Computed values

Rh (fcc) sigma-9 (114)[1-10] symmetric tilt boundary containing Ta (most stable site, one solute atom per 1.23 nm²) was studied in DFT-r2SCAN, where its distance from the Ta solute to the nearest Rh atom equals 2.63 Å, its Bader charge on the Ta solute atom equals 1.62 e and its tantalum solute atomic volume from Voronoi analysis equals 15.1 Å^3.